formula; system; functional; remark; (+2/+1) charge transition level above the Si VBM [eV]; E_C − E_t (+2/+1, Si) [eV]; defect level (+2/+1) above E_V of a-SiO₂ [eV]; energy from the +2/+1 transition level up to the amorphous SiO₂ CBM [eV]; (+2/0) charge transition level above the Si VBM [eV]; E_C − E_t (+2/0, Si) [eV]
near-interface O vacancy in SiO₂/Si(110); 3.5 Å from interface 1 in a-SiO₂, coordinated by 2 Si; HSE; "one site in one model; one charge is only metastable; not converged with the cell's size; this method missed its lab check"; -0.64; 1.76; 2.90; 4.57; -1.20; 2.33